{"compound": "Bi2SrBaB2S8", "space_group": "Cm", "method": "LDA", "remark": "doubtful: it includes the strain energy of another functional's geometry", "energy of mixing from BaBiBS4 and SrBiBS4 in the C2/m structure [meV/atom]": 1.315}